* the aqueous cleavage of the Ge-O bond of Ge(GeH3)2(OH)-OGeH3 (a cluster model of germanium's native oxide) by OH⁻, 3 further explicit waters, etchant at 1 mol/L, associative path: ωB97M-V/C-PCM//B3LYP-D4 (remark: this method missed its lab check) ΔG of the reactant complex vs. separated reactants (25 °C) 9.6 kJ/mol, ΔG_TS1 referenced to the separate reactants (Ge–O bond making and H transfer, T = 25 °C) 33.3 kJ/mol, Gibbs free energy of the intermediate (adduct) relative to the separated reactants at 25 °C 15.1 kJ/mol, relative free energy of TS2 at 25 °C (Ge-O cleavage, separated reactants taken as zero) 26.4 kJ/mol, ΔG of the product complex vs. separated reactants (25 °C) 3.9 kJ/mol
* (101) surface of α-cristobalite SiO2 with 4.9 Q³ silanols/nm², band of the antisymmetric C-H stretch of CH3 bonded to N (the higher in wavenumber of 2 such; 6 modes per cell) at the reacting site after the step Zr-O-H* + Hf(NMe2)4 → Zr-O-Hf(NMe2)3* + HNMe2 (earlier: ZrCl4 binds at O-H and loses Cl as HCl, then H2O replaces the grafted group's Cl with OH, releasing HCl (three times)), 1.6 nm² per periodic cell: rev-vdW-DF2 (remark: not checked against measurements; the product may have lower forms) infrared intensity I⊥ (per cell, field perpendicular to the surface plane) 22 km/mol
* alpha-arsenic triselenide, cobalt interstitial (Co_i): hybrid DFT (HSE06) nearest-neighbor Co-Se distance (charge state +2) 2.57 Å, nearest-neighbor Co-Se distance (charge state +1) 2.52 Å, nearest-neighbor Co-Se distance (charge state 0) 2.32 Å, nearest-neighbor Co-Se distance (charge state -2) 2.36 Å
* Ti(0001) (clean surface), ordered monolayer of the carboxylic acid C9H18O2 (R-COOH → RCOO* + ½ H2, R = octyl), areal density 5.39 nm⁻², 2-molecule supercell: optB88-vdW on rev-vdW-DF2 geometries (remark: this kind of calculation missed its lab check; r2SCAN+rVV10's magnetism here may be an artefact; such changes were mostly too negative; noisy by about 0.05 eV; a carboxylate has bent over, and binds through its carbon too; without spin, though the layer may be magnetic) work function change upon coating -1.34 eV
* reaction Rh(MeCp)(chd)* → Rh(MeCp)* + chd* on Rh(211) precovered with 7.9 O per nm², 1.78 nm² cell, chd: 1,3-cyclohexadiene: optB88-vdW//rev-vdW-DF2 (remark: the same calculation in rev-vdW-DF2 missed its lab check on clean surfaces' barriers; the layer rearranges into a higher form than its reference, and a lower one may exist; an adsorbate's ring lies on the surface, and has nearly left its metal; the barrier may be too high, as the path starts above the reactants' lowest state; the surface itself rearranges) Ea from the adsorbed reactant 0.78 eV
* initially clean asymmetric-dimer Ge(100)-p(2×2) with HCl added to a coverage of 4.7 × 10¹⁴ cm⁻², recoil ejection of H from the surface, primary knock-on atom H, 0.50 Å deeper than the outermost atom, 1 H–Ge bond to the slab, directed along the normal toward vacuum, 1.28 nm² cell, 0 K: RPBE on r²SCAN geometries (remark: the same calculation in r2SCAN missed its lab check on differences between elements' cohesive energies) rigid dissociation energy for loss of neutral H (no atoms relaxed) 3.01 eV
* cubic gallium phosphide, pair made of a phosphorus vacancy defect and silicon substituting for gallium (VP–SiGa), charge -1, spin 1/2, about C1 symmetry, nucleus: P with 4 Ga at 2.35 to 2.41 Å, 2.41 Å from the atom with the most spin: hybrid DFT (HSE06) (remark: a lower, rearranged state exists; the isotropic part lacks core polarization) ³¹P isotropic hyperfine interaction a_iso 156 MHz, axial hyperfine parameter b of phosphorus-31 (with A∥ = a + 2b) 19.5 MHz
* bare Ru(0001), band of the W-F stretch of F bonded to Ru and W (2 modes per cell) at the reacting site after the step WF4* → WF3* + F* (earlier: WF6 dissociates at its bond to F, then the fragment gives F to the face), 1.0 nm² cell: rev-vdW-DF2 (remark: not checked against measurements; the product may have lower forms) infrared intensity I⊥ (per cell, field perpendicular to the surface plane) 1.7 km/mol
* gallium vacancy in the vicinity of the interface between a pseudomorphic Al0.5Ga0.5N layer and GaN(0001), GaN side of interface 1, the Ga-face (0001) of GaN facing Al0.5Ga0.5N, 6.2 Å in, 4 N neighbours: DFT (r2SCAN) (remark: one site in one model; the defect moves or rebonds away from this site; the same calculation in HSE06 missed its lab check) effective U for charge state +3 0.77 eV
* amorphous InGaZnO4 bearing 6.9 OH groups per square nanometer, adsorbed product of the step O-Sn(iPr)(NMe2)2* + H2O → O-Sn(iPr)(NMe2)(OH)* + HNMe2 (earlier: Sn(iPr)(NMe2)3 binds at O-H and loses NMe2 as HNMe2), areal coverage of 0.86 per square nanometer: r²SCAN on r²SCAN+rVV10 geometries (remark: one small patch, and a learned potential made the glass; the surface is metastable, as it has a lower form; the product may have lower forms) vacuum level with the adsorbate relative to that of the adsorbate-free surface -0.40 eV
* wurtzite AlN in P63mc, Sc on Al's site next to interstitial H, charge 0, spin 1/2, about Cs symmetry, nucleus: Al with 4 N at 1.87 to 1.89 Å, 3.98 Å from the atom with the most spin: PBEsol on HSE06 geometries (remark: this charge is never the stable one) ²⁷Al nuclear quadrupole coupling constant (NQCC) 1.47 MHz, net unpaired spin inside the atomic Voronoi polyhedron 0.012 electrons
* α-Al2O3 in R-3c, interstitial Cu, net spin 1 μB at charge 0 and 0 μB at charge -1, in a metastable form at charge 0: hybrid DFT (HSE06) (remark: one charge is never the lowest (negative U); such energies were too low in their lab check) E_opt (vertical), electron photoionization to the conduction band from charge -1 3.83 eV, vertical PL energy, valence band hole captured by the defect at q = -1 4.28 eV